DFT results

| Formula | Space group | Functional | Lowest optical phonon at the zone centre (negative if imaginary) [cm⁻¹] |
|---|---|---|---|
| AgHg2InS4 | Pmn2_1, #31 | MACE-MPA-0+D3(BJ) (machine-learned potential) | 18.50 |